Within HSE06, K2HgSnTe4 in I-42m is found to have a magnetic moment per atom of 0.00 μB/atom. Within r2SCAN, KDyS₂ in R3̄m, No. 166 (remark: 4f moments left out) is found to have a magnetic moment per atom of 0.00 μB/atom. SrZn₃O₄ in Cm, No. 8 was studied in r2SCAN, where its magnetic moment per atom equals 0.00 μB/atom. BaSr₂MgSi₂O₈ in P3̄m1, No. 164 was studied in r2SCAN, where its magnetic moment per atom equals 0.00 μB/atom. Within HSE06+D3, AgZn₂InTe₄ in I4̄2m, No. 121 is found to have a magnetic moment per atom of 0.00 μB/atom. Within r2SCAN, Y3GaSe2 in C2/m is found to have a magnetic moment per atom of 0.00 μB/atom. Within r2SCAN, Y₂AgZn₁₆ in R3m, No. 160 is found to have a magnetic moment per atom of 0.00 μB/atom. Mg₄ZnSe₅ in Cmc2₁, No. 36 was studied in HSE06, where its magnetic moment per atom equals 0.00 μB/atom. Within PBEsol, Pd₅GaP in P4/mmm, No. 123 is found to have a magnetic moment per atom of 0.00 μB/atom. Within r2SCAN, LaCo₂B₂ in I4/mmm, No. 139 is found to have a magnetic moment per atom of 0.00 μB/atom. Within r2SCAN, SmAgIn₂ in I4/mmm, No. 139 (remark: 4f moments left out) is found to have a magnetic moment per atom of 0.00 μB/atom. Sc2Hf3Ge4 in Pnma was studied in r2SCAN (remark: the magnetic order is undecided), where its magnetic moment per atom equals 0.10 μB/atom.